First-principles data

Task: estimate the PBEsol result for the band of the bend of OH bonded to three Zn (the lower in wavenumber of 2 such; one mode per cell) at the reacting site before the step O-H* + MoO2Cl2 → O-MoO2Cl* + HCl on hydroxylated (0001) surface of wurtzite ZnO with 5.6 bridging OH groups per nm² (computational cell 1.1 nm² in area) (remark: not checked against measurements; the slab has an unscreened polarization field; less sure, as it couples to atoms that were held).
Answer: out-of-plane IR intensity per cell 0.0 km/mol

Q: What does PBEsol give for the band of the bend of SiH bonded to three Si (4 modes per cell) at the reacting site before the step SiH2Cl2(g) → SiHCl2* + H* (at two bonded surface atoms (bare Si and bare Si)) on otherwise H-saturated Si(110) surface (computational cell 1.3 nm² in area) (remark: not checked against measurements; rough, from few k-points)?
A: The in-plane IR intensity per cell (x + y) is 1100 km/mol.

Task: estimate the rev-vdW-DF2 result for the band of the rock of NH2 bonded to Si (6 modes per cell) on β-Si$_3$N$_4$(10$\bar{1}$0) with NH$_2$ and NH coverages of 4.5 and 4.5 nm⁻² (computational cell 1.3 nm² in area) (remark: not checked against measurements).
Answer: out-of-plane IR intensity per cell 1.0 km/mol

Q: What does PBEsol give for the band of the bend of OH bonded to Hf and Si (one mode per cell) at the reacting site after the step O-H* + HfCl4 → O-HfCl3* + HCl on amorphous SiO$_2$ surface model (OH coverage = 4.1 nm⁻²) (computational cell 1.5 nm² in area) (remark: not checked against measurements; one small patch, and a learned potential made the glass; the product may have lower forms; rough, from few k-points)?
A: The in-plane IR intensity per cell (x + y) is 92 km/mol.